{"compound": "NbP", "space_group": "I4₁md", "system": "-2.4% biaxial strain in the (100) plane", "method": "DFT (LDA)", "V/N [Å3/atom]": 15}